Simulation summary

TiPtO₄ (Cmmm) | LDA (remark: doubtful: it includes the strain energy of another functional's geometry) | enthalpy of formation -2.12 eV/atom
Ru₄ZnGa₅ (P4/mmm) | HSE06 (remark: doubtful: it includes the strain energy of another functional's geometry) | enthalpy of formation -0.38 eV/atom
C₂₆H₂₀N₂O₄Se₄ (C2/c) | rev-vdW-DF2 | conduction-band effective mass 2.38 mₑ
Cd₂CoSn (P6₃/mmc) | MS-PBEl | N(E) within ~0.2 eV of EF 0.348 states/eV per atom
CuZnAs (P63mc), -3% biaxial strain in the (11-20) plane | r2SCAN | lattice strain Δd/d0 of the (112̄0) planes 2.249 %
ordered Si₀.₅Ge₀.₅ (P6̄m2), -0.75% biaxial strain in the (10-10) plane | r2SCAN | orientationally averaged effective hole mass (harmonic average) 0.197 mₑ | energy relative to the unstrained structure 1.652 meV/atom | ⟨σ∥⟩ (tension positive) -1.544 GPa
SrSi₄O₉ (C2) | HSE06 | calculated lowest direct band-gap energy E_dir 6.578 eV | shear modulus (VRH average) 84.27 GPa | Hill Young's modulus EH 214.1 GPa | Poisson's ratio from the Hill-averaged bulk and shear moduli 0.270 | polycrystalline longitudinal sound velocity 8.466 km s⁻¹ | transverse wave speed cT in a polycrystalline solid 4.751 km s⁻¹
Pb₄SnSe₅ (R3̄m), at 1.5 GPa | SG4 | cell volume per atom 27.0 Å³ per atom
SnSi7C2 (Cm), -0.8% biaxial strain in the (001) plane | PBEsol | cell volume per atom 16.7 Å³ per atom
C₂HgN₂Se₂ (C2/m) | GLLB-SC | conduction-band effective mass 0.69 mₑ
LuBiC₃N₆ (R3) | r2SCAN | median optical excitation energy 5.742 eV
Fe₂TeS₆ (P4₂/mnm), at 10 GPa | r2SCAN | N(E) within ~0.4 eV of EF 0.452 states/eV per atom | DOS spin polarization near EF -27.37 % | largest on-site spin moment 1.600 μ_B
Co₈RuIr (P3m1) | SevenNet-0 (machine-learned potential) | lowest ω_opt(Γ) (< 0 if imaginary) 27.33 cm^-1
quaternary Heusler TiFeCoAl | PBEsol | polycrystalline longitudinal sound velocity 7.592 km s⁻¹ | transverse wave speed cT in a polycrystalline solid 4.474 km s⁻¹ | Debye temperature from elastic wave velocities 648.4 K
Ca₆SiGeO₂ (P4/mmm) | HISS | cell volume per atom 20.8 Å³ per atom
ZrNbFe₂P₂ (Pmn2₁), +4.5% shear strain between [001] and [010] | mTASK | calculated VBM–CBM gap 0.00 eV